Calculated properties

| crystal | space group | system | method | result |
|---|---|---|---|---|
| Fe2Ge | I4/mmm | (100) surface, 7.6 Å film | DFT-HSE06 | density of electronic states g(E) within roughly 0.2 eV on either side of the Fermi level 0.290 states/eV per atom; spin polarization P close to the Fermi level -37.31 %; highest spin moment of any atom 3.062 Bohr magnetons |
| (100)-oriented tetragonal Ti₂RuSi₂ surface | P4/mbm | 9.2 Å film | DFT-r2SCAN | density of electronic states g(E) within roughly 0.2 eV on either side of the Fermi level 0.647 states/eV per atom |